First-principles data

When a surface Pt atom (bonded to 9 Pt, and to 2 C of the adsorbate; 0.2 Å above the adsorbate-free surface's top heavy atom) beside intact adsorbed hexafluoroacetylacetone (enol) on adsorbate-free Pt (111) facet (areal coverage of 0.94 per square nanometer) is calculated with r²SCAN on r²SCAN+rVV10 geometries, the ground-state q_Bader(Pt) is 0.03 e and the final-state Bader charge of Pt, including the core-hole charge is 0.08 e.